DFT results

Sn at the Σ3 (111)[1-10] symmetric tilt grain boundary in bcc Mo, substituting for Mo, 5.82 solute atoms per nm² | DFT-r2SCAN | minimum Sn–Mo separation: 2.89 Å | Bader partial charge on the Sn solute: -0.17 e | segregation-induced normal expansion of the grain boundary, relative to the undecorated boundary: 0.17 Å